Computed values

Task: estimate the LDA result for cation-codoped polar orthorhombic ZrO₂ containing Y (12.5% of cation sites) and Ta (12.5% of cation sites) (fully relaxed at zero stress, one Zr₂₄Y₄Ta₄O₆₄ special quasirandom structure, uniform switching path that exchanges the polar and spacer layers) (remark: not checked against measurements).
Answer: energy difference between the reversed and initial states at fixed dopant positions -5.7 meV per formula unit and half the switched polarization along c 55.4 μC/cm²

Task: estimate the LDA result for Y,F-codoped polar orthorhombic HfO₂ (Pca2₁) with Y on 12.5% of cation sites and F on 6.25% of anion sites (fully relaxed at zero stress, one Hf₂₈Y₄O₆₀F₄ special quasirandom structure, uniform switching path that exchanges the polar and spacer layers) (remark: not checked against measurements).
Answer: energy difference between the reversed and initial states at fixed dopant positions 72.6 meV per formula unit and half the switched polarization along c 51.5 μC/cm²

Task: estimate the GGA-PBEsol result for polar orthorhombic (Pca21) ZrO2 with Sc on 3.12% of the cation sites and Nb on 3.12% of the cation sites (stress-free, one quasi-random Zr30ScNbO64 cell, uniform polarization reversal with the polar and spacer layers swapping roles) (remark: not checked against measurements).
Answer: energy difference between the reversed and initial states at fixed dopant positions -0.2 meV per formula unit and half the switched polarization along c 54.5 μC/cm²

Task: estimate the r²SCAN+rVV10 result for cation-codoped polar orthorhombic Hf₀.₅Zr₀.₅O₂ containing Y (3.12% of cation sites) and Ta (3.12% of cation sites) (fully relaxed at zero stress, one Hf₁₅Zr₁₅YTaO₆₄ special quasirandom structure, uniform switching path that exchanges the polar and spacer layers) (remark: not checked against measurements).
Answer: energy difference between the reversed and initial states at fixed dopant positions -0.1 meV per formula unit and half the switched polarization along c 53.3 μC/cm²

Q: What does r²SCAN give for polar orthorhombic (Pca21) HfO₂ with Ce on 12.5% of the cation sites (fully relaxed at zero stress, one Hf₂₈Ce₄O₆₄ special quasirandom structure, uniform switching path that exchanges the polar and spacer layers) (remark: not checked against measurements)?
A: The energy difference between the reversed and initial states at fixed dopant positions is 6.2 meV per formula unit and the half the switched polarization along c is 46.7 μC/cm².

Task: estimate the LDA result for strontium-doped ZrO₂ in the polar Pca2_1 phase, Sr on 3.12% of cation sites with compensating V_O on 1.56% of O sites (film orientation (001), biaxial strain +3%, one Zr₃₁SrO₆₃ SQS, switching path: uniform, via tetragonal) (remark: not checked against measurements; the tetragonal structure is no minimum here, so the path may pass by others).
Answer: energy difference between the reversed and initial states at fixed dopant positions 15.1 meV per formula unit and half the switched polarization along c 41.4 μC/cm²

Task: estimate the r²SCAN result for polar orthorhombic (Pca21) HfO2 with La on 6.25% of the cation sites and Ta on 6.25% of the cation sites (stress-free, one quasi-random Hf28La2Ta2O64 cell, uniform polarization reversal with the polar and spacer layers swapping roles) (remark: not checked against measurements).
Answer: energy difference between the reversed and initial states at fixed dopant positions -3.3 meV per formula unit and half the switched polarization along c 50.2 μC/cm²

Q: What does r²SCAN give for aluminum-doped HfO₂ in the polar Pca2_1 phase, Al on 6.25% of cation sites with compensating V_O on 1.56% of O sites ((111) thin film, in-plane biaxial strain -1%, one Hf₃₀Al₂O₆₃ quasirandom supercell, homogeneous ferroelectric switching along the polar/spacer layer-exchange path) (remark: not checked against measurements)?
A: The energy difference between the reversed and initial states at fixed dopant positions is 15.3 meV per formula unit and the half the switched polarization along c is 41.7 μC/cm².

Task: estimate the r²SCAN+rVV10 result for Sn-doped polar orthorhombic (Pca2_1) HfO₂ with Sn on 3.12% of the cation sites and uncompensated vacancies on 3.12% of the O sites (fully relaxed at zero stress, one Hf₃₁SnO₆₂ special quasirandom structure, uniform switching path that exchanges the polar and spacer layers) (remark: not checked against measurements).
Answer: energy difference between the reversed and initial states at fixed dopant positions 25.1 meV per formula unit and half the switched polarization along c 50.0 μC/cm²

Q: What does GGA-PBEsol give for cation-codoped polar orthorhombic Hf₀.₅Zr₀.₅O₂ containing La (3.12% of cation sites) and Ta (3.12% of cation sites) (fully relaxed at zero stress, one Hf₁₅Zr₁₅LaTaO₆₄ special quasirandom structure, uniform switching path that exchanges the polar and spacer layers) (remark: not checked against measurements)?
A: The energy difference between the reversed and initial states at fixed dopant positions is -0.4 meV per formula unit and the half the switched polarization along c is 53.3 μC/cm².

Q: What does LDA give for scandium-doped Hf₀.₅Zr₀.₅O₂ in the polar Pca2_1 phase, Sc on 6.25% of cation sites with compensating V_O on 1.56% of O sites (fully relaxed at zero stress, one Hf₁₅Zr₁₅Sc₂O₆₃ special quasirandom structure, uniform switching path that exchanges the polar and spacer layers) (remark: not checked against measurements)?
A: The energy difference between the reversed and initial states at fixed dopant positions is 15.0 meV per formula unit and the half the switched polarization along c is 52.5 μC/cm².

Task: estimate the r²SCAN+rVV10 result for antimony-doped HfO₂ in the polar Pca2_1 phase, Sb on 18.8% of cation sites with compensating V_O on 4.69% of O sites (fully relaxed at zero stress, one Hf₂₆Sb₆O₆₁ special quasirandom structure, uniform switching path that exchanges the polar and spacer layers) (remark: not checked against measurements).
Answer: energy difference between the reversed and initial states at fixed dopant positions 48.6 meV per formula unit and half the switched polarization along c 34.5 μC/cm²